First-principles data

compound	symmetry	functional	bulk modulus [GPa]
Zn$_2$ZrF$_8$	C2/m	PBEsol	70